Computed values

formula; symmetry; system; functional; remark; result; experiment
ZrPd9Sb2; No. 123; neutral Pd-site vacancy (site 1 of 4), 24-atom cell, from the pure elements; rVV10; doubtful: it includes the strain energy of another functional's geometry; ΔEf 1.72 eV; -
WP; No. 187; -; HSE06; -; theoretical E_gap 0.00 eV; WP (B31, Pnma): band gap = 0 eV (a metal, no gap)
IrO2; P42/mnm; Pt substituting for Ir, 1 in 8; OFR2; -; average DOS within approximately ±0.4 eV of the Fermi level 0.472 states/eV per atom; -
Ag9PdCu6; No. 160; middle pair; r2SCAN; -; pair interaction energy (negative = attractive) -0.010 eV; -
SnO2; No. 137; -; PBEsol; -; "second-order elastic constant C11 271.3 GPa; second-order elastic constant C12 251.0 GPa; second-order elastic constant C13 75.41 GPa; second-order elastic constant C33 205.9 GPa; second-order elastic constant C44 -19.33 GPa"; -
Sn2Ge5C; No. 1; -; HSE06; -; theoretical E_gap 0.00 eV; -
Ca6Zn5Sn; No. 71; -; PBEsol; -; ΘD (elastic) 280.2 K; -
KBa2O6I; No. 148; neutral interstitial F, 30-atom cell; SCAN0; doubtful; theoretical largest Eg near the Fermi energy 3.981 eV; -
NiPS; No. 29; neutral S on the P site, 24-atom cell, from the pure elements; BLYP; doubtful: it includes the strain energy of another functional's geometry; ΔEf 0.53 eV; -
Ni2AuCu8; C2/m; (001) surface, 11.0 Å film; MACE-MPA-0 (machine-learned potential); -; γ_surf 1.90 J/m2; -
Co3Ga2(110) surface; No. 123; 7.9 Å film; PBEsol; -; γ_surf 1.86 J/m2; -
Cs2SiH6; Fm-3m; (110) surface, 5.9 Å film; r2SCAN; -; theoretical E_gap 2.90 eV; -
HfTi2GeO8; No. 25; Bi substituting for Ge, 1 in 4; r2SCAN; -; "total spin moment ms of the cell 1 μB; largest on-site spin moment 0.149 μB"; -
PtAl5; No. 140; -; LDA; -; average DOS within approximately ±0.4 eV of the Fermi level 0.235 states/eV per atom; -
LiRhSe2(10-10) surface; No. 164; 16.3 Å film; AM05; -; electron work function 4.95 eV; -
Rb2NiSb2; Cmcm; (100) surface, 7.3 Å film; vdW-DF3-opt1; -; theoretical E_gap 0.45 eV; -
MgHg3ZnTe5(11-20) surface; No. 160; 9.1 Å film; WC; -; electron affinity (EA) 3.92 eV; -
ordered In0.25Al0.75P; No. 160; neutral Al-site vacancy (site 1 of 3), 32-atom cell; r2SCAN; -; "average nearest-neighbor outward relaxation at the defect site 0.033 angstrom; largest host-atom relaxation distance 0.380 angstrom"; -
La2Pt8Cu2AlGa3; No. 6; -; PET-OMat-S (machine-learned potential); -; "transverse wave speed cT in a polycrystalline solid 1.668 km s⁻¹; ΘD (elastic) 214.6 K"; -
Hf2TaW3Sn2; No. 8; -; PBEsol; -; theoretical E_gap 0.00 eV; -
MoPt7N16; No. 2; far pair; r2SCAN+D3(BJ); doubtful; pair interaction energy (negative = attractive) 0.022 eV; -
GaAl4P2As3(100) surface; No. 44; 7.9 Å film; HSE06; -; electron affinity (EA) 4.01 eV; -
TaMoCN; P-3m1; neutral O interstitial, 32-atom cell; LDA; -; average DOS within approximately ±0.4 eV of the Fermi level 0.347 states/eV per atom; -
AgGaSe2; P-4m2; neutral Ar interstitial, 32-atom cell; r2SCAN; -; largest host-atom relaxation distance 1.292 angstrom; -